DFT results

| crystal | space group | case | method | remark | result |
|---|---|---|---|---|---|
| CaCu2 | Imma, #74 | - | GGA-PBEsol | - | Debye temperature ΘD from the average sound velocity 301.1 K |
| PdNiIn3 | P3m1, #156 | - | r²SCAN | - | lattice parameter a 4.462 Å; unit-cell edge length c 5.452 Å; density 9.000 g/cm^3; average nearest-neighbor distance ⟨dNN⟩ 2.694 Å |
| V3Ir | Fm-3m | - | GGA-PBEsol | - | electrical resistivity at 300 K 27.5 μΩ cm |
| Pb2OSe | I-42d, #122 | - | WC | without LO-TO splitting | highest optical phonon frequency at Γ 290 1/cm |
| Rb2AgBiCl6 | Fm-3m, #225 | keeping the Cs2AgBiCl6 lattice | GGA-PBEsol | - | CBM effective mass 0.37 m0 |
| Ti2O3 | Immm, #71 | - | r²SCAN | - | N(E) within ~0.2 eV of EF 0.496 states/eV per atom; orientationally averaged unscreened plasma frequency 4.247 eV; direction-averaged ρλ 11.01 10⁻¹⁶ Ω m² |
| CsIrTe2 | P63/mmc, #194 | - | GGA-PBEsol | doubtful | ε∞ (isotropic average) 13.05; isotropically averaged refractive index n(λ → ∞) 3.613 |
| SrPb4Se2S3 | Immm, #71 | - | r²SCAN | - | volume per atom 28.1 A^3/atom |
| LaY3Se8 | Cm | - | r²SCAN | - | CBM effective mass 1.15 m0 |
| BaSbSi | P-6m2 | - | vdW-DF3-opt2 | - | heat of formation -0.45 eV per atom |
| SrLaZn3In | P3m1, #156 | - | MACE-MPA-0 (machine-learned potential) | - | Voigt–Reuss–Hill shear modulus 24.27 GPa; polycrystalline Young's modulus (Hill) 59.46 GPa; elastic stiffness c11 86.22 GPa; elastic stiffness c12 24.72 GPa; elastic stiffness c13 19.40 GPa; elastic stiffness c33 43.60 GPa |
| HfVGe2 | Imm2, #44 | - | GGA-PBEsol | - | lowest Γ-point phonon frequency excluding acoustic modes (imaginary reported as negative) 74.08 1/cm; electron-phonon mass enhancement parameter λ 0.745; electronic mean free path at T = 300 K 1.617 nm |
| Fe2CrCSn | P4/mmm, #123 | -3% [001] uniaxial strain | r²SCAN | - | volume per atom 12.1 A^3/atom |
| Y4In3GaSe2 | Pm, #6 | +1.6% [010] uniaxial strain | PET-OMat-S (machine-learned potential) | - | lowest Γ-point phonon frequency excluding acoustic modes (imaginary reported as negative) 59.72 1/cm |
| Sc2RuNi | P4/mmm, #123 | - | WC | - | N(E) within ~0.2 eV of EF 0.420 states/eV per atom |
| Na3LuO3 | Pm-3m, #221 | - | OFR2 | - | CBM effective mass 0.34 m0 |
| lithium niobite (LiNbO2) | - | - | GGA-PBEsol | without LO-TO splitting | highest optical phonon frequency at Γ 704 1/cm |
| La3YIn4O12 | Pm, #6 | - | LDA | doubtful: it includes the strain energy of another functional's geometry | mixing energy relative to LaInO3 and YInO3 in the Pnma structure 6.179 meV/atom |
| Sr4NiAu | P4/mmm, #123 | - | r²SCAN | - | lowest Γ-point phonon frequency excluding acoustic modes (imaginary reported as negative) 21.30 1/cm |
| Cd4Se3Te | R-3m, #166 | - | r²SCAN | - | volume per atom 24.2 A^3/atom |
| Sr4GeSeI2 | P2/m, #10 | keeping the Sr4GeTeI2 lattice | HSE | - | calculated minimum direct energy gap 0.759 eV |
| Pb6HgSTe6 | R3m, #160 | - | HISS+SOC | doubtful: this method may have relaxed the cell to another structure than the given one | volume per atom 33.2 A^3/atom |
| CsKSe | F-43m, #216 | - | MACE-MPA-0+D3(BJ) (machine-learned potential) | - | polycrystalline longitudinal sound velocity 2.502 km s⁻¹; transverse elastic wave velocity in the polycrystal 1.370 km s⁻¹; Debye temperature ΘD from the average sound velocity 128.3 K |
| Ag2TiF6 | P-31m, #162 | - | TASK | doubtful | directional harmonic mean hole mass ⟨1/mh*⟩⁻¹ 7.050 m0 |
| Y2Ag2TeSe3 | Cm | - | WC | doubtful: it includes the strain energy of another functional's geometry | mixing energy relative to YAgSe2 and YAgTe2 in the P-421m structure 6.843 meV/atom |
| HfPb3O8 | Immm, #71 | - | r²SCAN+rVV10 | - | volume per atom 13.6 A^3/atom |
| RuRhPt4Al6 | I4/mmm, #139 | - | HSE | without LO-TO splitting | highest optical phonon frequency at Γ 383 1/cm |
| GdScO2 | R-3m, #166 | keeping the LuScO2 lattice | LDA+U | - | net spin moment 1.75 μB/atom |
| MoPt3 | Pmmn, #59 | +1.6% equibiaxial strain in (100) | r²SCAN+SOC | - | volume per atom 15.5 A^3/atom |
| ZrTi3Te8 | R-3m, #166 | -0.5% [1-100] uniaxial strain | r²SCAN+D3(BJ) | - | lattice parameter a 7.603 Å; unit-cell edge length c 20.73 Å; density 6.010 g/cm^3; average nearest-neighbor distance ⟨dNN⟩ 2.784 Å; min. Te–1NN distance 2.771 Å; longest center-to-vertex distance in the Te coordination polyhedron 2.864 Å |
| Ni10SnSi | C2/m, #12 | - | GGA-PBEsol | - | heat of formation -0.20 eV per atom |
| Nb2ZnCl6 | C2/m, #12 | keeping the Nb2CdCl6 lattice | r²SCAN+D3(BJ) | - | N(E) within ~0.2 eV of EF 0.272 states/eV per atom |